1. YVO4 (I41/amd), -4.5% biaxial strain in the (001) plane, other dimensions held: PBEsol+U E(ε) − E(0) 59.19 meV per atom, average in-plane stress (tensile positive) -18.10 GPa
2. mercuric cyanamide (P2_1/c), (010) plane strained biaxially by -3%: r2SCAN+rVV10 E(ε) − E(0) 6.630 meV per atom, average in-plane stress (tensile positive) -2.485 GPa
3. GaAlAsSb (R3m), -1% biaxial strain in the (0001) plane: DFT-PBEsol E(ε) − E(0) 2.319 meV per atom, average in-plane stress (tensile positive) -1.292 GPa
4. HfMoSi2C4 (P3m1), +2% biaxial strain in the (0001) plane: r2SCAN+SOC E(ε) − E(0) 12.12 meV per atom, average in-plane stress (tensile positive) 7.576 GPa
5. CdSnPAs (I2_12_12_1), (100) plane strained biaxially by +2%: r2SCAN+D3(BJ)-ATM E(ε) − E(0) 5.016 meV per atom, average in-plane stress (tensile positive) 1.486 GPa
6. montroydite (mercury oxide) (Pnma), (001) plane strained biaxially by -2%: PBEsol+D3(BJ) (remark: doubtful: it relaxed to a cell whose proportions differ from the given one's by over 8%) E(ε) − E(0) 3.360 meV per atom, average in-plane stress (tensile positive) -1.923 GPa
7. germanium disulphide (P3_121), +1.5% biaxial strain parallel to (0001), zero out-of-plane strain: optB88-vdW E(ε) − E(0) 2.220 meV per atom, average in-plane stress (tensile positive) 0.980 GPa
8. hexagonal InGaO3, shear strain of +1.5% between the [0001] and [11-20] directions: DFT-PBEsol E(ε) − E(0) 0.752 meV per atom, stress in shear 1.391 GPa